First-principles data

Formula; Space group; System; Theory; Remark; Result; experiment
MoTaSe4; #187; -; rSCAN; -; calculated energy gap 0.00 eV; -
Pb2CGe; #156; -; LDA; -; "density of states N(E) averaged over approximately EF ± 0.2 eV 0.248 states/eV per atom; ⟨vF⟩ 4.454 10⁵ m/s; modulus of rigidity (Hill average) 28.73 GPa; Young's modulus E in the Hill approximation 75.20 GPa; c11 100.3 GPa; c12 50.20 GPa"; -
Al2AsSb; P3m1; -; SCAN; -; electron band mass 0.13 m_e; -
ordered Mg0.25Zn0.75O; #156; -1.2% biaxial strain parallel to (0001); rigid-ion Morse (force field); -; "energy relative to the unstrained structure 1.935 meV per atom; average in-plane stress (tensile positive) -2.246 GPa"; -
ordered AlSe0.5S0.5; #31; -; PBE; -; longest Se bond length in the first coordination shell 2.465 Å; -
InBAs2; #156; -; PBEsol; -; "density of states N(E) averaged over approximately EF ± 0.2 eV 0.169 states/eV per atom; ⟨vF⟩ 3.996 10⁵ m/s"; -
ordered NiGe0.25Si0.75; #146; +2.4% biaxial strain parallel to (0001); r2SCAN; -; calculated energy gap 0.00 eV; -
MnP-type NiSi; #62; -; LAK; -; DOS(EF) 0.220 states/eV per atom; -
fcc Au; -; -; LDA; -; "density of states N(E) averaged over approximately EF ± 0.2 eV 0.279 states/eV per atom; ⟨vF⟩ 13.46 10⁵ m/s; modulus of rigidity (Hill average) 25.36 GPa; Young's modulus E in the Hill approximation 72.95 GPa; c11 215.8 GPa; c12 188.3 GPa"; shear modulus = 27.8 GPa (298 K), Young's modulus = 82.7 GPa (298 K), C11 = 186 GPa (single crystal, 298 K, adiabatic), C12 = 157 GPa (fcc, single crystal, 298 K)
ordered Zr0.75Hf0.25O2; #38; -; HSE06; -; calculated energy gap 5.81 eV; -
ordered Ru2Si0.25Ge0.75; #187; -; PBEsol; -; "spin polarisation near the Fermi level -18.43 %; highest spin moment of any atom 0.775 μB"; -
ordered Hf0.5Ti0.5Cl3; #149; under 3 GPa; PBE+D3(BJ); -; "unit cell dimension a 5.913 Å; unit-cell edge length c 5.626 Å; mass density 4.280 g/cm^3; ⟨dNN⟩ 2.444 Å"; -
MoNb; #10; -; r2SCAN; -; E_form -0.07 eV per atom; -
ordered Sn0.25Si0.75O2; #65; -2.4% [001] uniaxial strain; HSE06; -; calculated energy gap 5.99 eV; -
Mg2RbCsF6; #187; -; LDA; -; cell volume per atom 15.9 A^3/atom; -
ordered AlP0.5As0.5; #5; -; GFN1-xTB (tight binding); without LO-TO splitting; highest phonon wavenumber at q = 0 (without LO–TO splitting) 406 1/cm; -
SrBaZr2O6; P4/mmm; +6.75% shear strain between [001] and [100]; PET-MAD-S 1.6 (machine-learned potential); -; "energy relative to the unstrained structure 16.32 meV per atom; shear stress τ 5.372 GPa"; -
BeCdSSe; #160; -; PBE+rVV10L; -; calculated energy gap 1.11 eV; -
NbRu2Ir; Fm-3m; -; SevenNet-0 (machine-learned potential); -; E_form -0.25 eV per atom; -
wurtzite GaAs; #186; -; PET-OMat-S (machine-learned potential); -; "modulus of rigidity (Hill average) 37.88 GPa; Young's modulus E in the Hill approximation 93.28 GPa; total energy per atom referenced to the zinc-blende (B3) structure 3.94 meV per atom; Voigt-Reuss-Hill Poisson ratio ν_VRH 0.231; estimated Vickers hardness (empirical correlation) 5.720 GPa; longitudinal sound speed in the polycrystalline material 4.635 km/s"; GaAs (F-43m): shear modulus = 47 GPa (polycrystal, 298 K), Young's modulus = 119 GPa (single crystal), Poisson's ratio = 0.24, Knoop hardness = 750 kgf/mm² (50 g load), longitudinal speed of sound = 5.24 km/s
Sn2ZnMgO6; #146; -; PBEsol; -; "c13 91.33 GPa; c33 219.9 GPa; c44 50.72 GPa; Voigt-Reuss-Hill Poisson ratio ν_VRH 0.320; longitudinal sound speed in the polycrystalline material 6.276 km/s; polycrystalline shear wave velocity 3.232 km/s"; -
Pb2SbNbO6; #38; -; HSE06@PBE; -; calculated minimum direct energy gap 2.337 eV; -
InTiO3; #161; -; WC; doubtful: it includes the strain energy of another functional's geometry; E_form -2.21 eV per atom; -
L12 Zn3Nb; -; -; PBEsol; -; bulk elastic modulus 140 GPa; -